{"formula": "neodymium yttrium sulfide NdYS3", "sg": "No. 62", "xc": "r2SCAN", "energy offset between the first and second valence bands [eV]": 0.00}